Simulation summary

Compound	Space group	System	Theory	Remark	Result
marcasite-type osmium diantimonide	-	+1% axial strain in the [100] direction	PET-OMat-S (machine-learned potential)	without LO-TO splitting	highest-frequency Γ mode without LO–TO splitting 223 cm-1
SrCo4Zn2	I4/mcm	-	PBE	-	magnetization M 0.8 μ_B/atom
Sn2Mo3Ge5 (tin molybdenum germanide)	I-4m2	-	SCAN	-	V/N 24 A^3/atom
BaSeS	Cc	-	PBE+D3(BJ)	-	lowest zone-center optical phonon frequency (negative if imaginary) 54.51 cm-1